DFT results

formula, symmetry, system, theory, remark, result
CaB2Te4, I4/m, -, RS-DDH, -, calculated smallest direct gap 1.774 eV
Mg4IrPtAl2, P-6m2, "+2% biaxial strain in the (0001) plane, other dimensions held", HSE06 hybrid DFT, -, calculated band gap 0.00 eV
K2TiPoO6, Fm-3m, -, PET-MAD-S 1.6 (machine-learned potential), -, shear modulus (Hill average) 103.0 GPa; Young's modulus (Hill average) 252.2 GPa; elastic constant C11 321.6 GPa; elastic constant C12 68.57 GPa; elastic constant C44 89.67 GPa; Poisson's ratio (Hill average) 0.225
Na5InF8, I-4, -, r2SCAN meta-GGA, -, energy relative to the R-3m structure -0.09 meV/atom
Ga4BNP4, R3m, -, HSE06 hybrid DFT, -, calculated band gap 0.57 eV
CoNiAl2, Fm-3m, on the lattice of NiAgAl2, GAM, -, magnetic moment 0.33 μB per atom
AuPbBi, F-43m, -, GGA-PBEsol, -, density of states within about 0.2 eV of the Fermi level 0.390 states/eV per atom
SrSnTi2O6, R3, -, LDA+U, -, hole mass (harmonic mean over directions) 0.993 m_e
Fr3YLu2S6, C2/m, under an applied pressure of 4 GPa, rMS-RPBEl, -, calculated band gap 2.21 eV
Ga2TaSbO8, Cmmm, under an applied pressure of 12 GPa, r2SCAN meta-GGA, -, calculated smallest direct gap 2.610 eV
SrTiV2O8, C2/m, -, AK13, -, calculated band gap 2.76 eV
ZrTaSnS6, Cm, -, r2SCAN+rVV10, -, density of states within about 0.2 eV of the Fermi level 0.242 states/eV per atom
Mn2AlGa, P4/mmm, -, GGA-PBEsol, -, density of states within about 0.2 eV of the Fermi level 0.527 states/eV per atom; mean Fermi velocity 4.489 10⁵ m/s; spin polarisation near the Fermi level -32.37 %; shear modulus (Hill average) 83.39 GPa; Young's modulus (Hill average) 210.9 GPa; elastic constant C11 240.6 GPa
MgZn4Se2Te3, C2/m, under an applied pressure of 1.5 GPa, GGA-PBEsol, -, volume 21.1 Å³ per atom
Nb3In, P63/mmc, -, r2SCAN meta-GGA, -, density of states within about 0.2 eV of the Fermi level 1.174 states/eV per atom
Ir8Li3ZnGe4, I4/mmm, -, optB88-vdW, -, density of states within about 0.4 eV of the Fermi level 0.244 states/eV per atom
BeCu2SiTeSe3, P1, -, GGA-PBEsol, -, density 5.321 g/cm³; mean distance to the nearest neighbour 2.309 Å; lattice constant a 5.522 Å; lattice constant b 5.560 Å; lattice constant c 6.613 Å; mean distance from the Cu site to its 4 nearest neighbours 2.427 Å
Pd2B, Pnnm, under uniaxial strain of -2.4% in the [010] direction, r2SCAN meta-GGA, -, "density of states within about 0.2 eV of the Fermi level 0.267 states/eV per atom; energy relative to the unstrained cell 1.677 meV/atom; uniaxial stress, positive in tension -1.720 GPa"
MgHCl, P63/mmc, (11-20) in-plane biaxial strain of +0.75%, r2SCAN meta-GGA, -, lattice constant a 4.390 Å; lattice constant c 7.140 Å; density 1.707 g/cm³; mean distance to the nearest neighbour 2.030 Å; shortest distance from H to its first shell of neighbours 1.785 Å; longest distance from H to its first shell of neighbours 1.785 Å
Ga3Y4BN8, P3m1, -, r2SCAN-L, -, calculated band gap 0.43 eV
CuCr4AlSe8, F-43m, under uniaxial strain of +1% in the [110] direction, GGA-PBEsol, -, magnetic moment 0.85 μB per atom
Rh3Ni3Ru2Al8, P4/mmm, P4/mmm order with 83% unlike pairs, HSE06 hybrid DFT, doubtful: it includes the strain energy of another functional's geometry, formation energy -1.00 eV per atom
Al5B2P5As2, Imm2, -, r2SCAN meta-GGA, -, formation energy -0.41 eV per atom
TaNbCo4, P63mc, -, SOGGA, -, density of states within about 0.4 eV of the Fermi level 1.523 states/eV per atom; spin polarisation near the Fermi level -12.09 %; largest spin moment on one atom 0.949 μB